Calculated properties

1. Tl2MnGeCl6 (R-3), (10-10) surface, 8.3 Å film: HISS (remark: not the ground state) electron affinity 2.48 eV
2. Sc2C (P-3m1), substitutional vanadium on the Sc site, 1 out of 18: r2SCAN+SOC (remark: doubtful: it includes the strain energy of another functional's geometry) substitution energy 0.86 eV
3. Pb7Se6Te (R-3m), neutral antisite Se on the Pb sublattice (site 3 of 4), supercell size: 42 atoms: hybrid DFT (HSE06) calculated largest energy gap near the Fermi level 0.456 eV, calculated energy separation between the highest filled and lowest empty states 0.456 eV, total spin moment ms of the cell 2 Bohr magnetons, maximum atom-resolved spin moment 0.636 Bohr magnetons
4. BaRh2Zn2 (I4/mmm), (100) surface, 9.0 Å film: r2SCAN+SOC vacuum work function 3.55 eV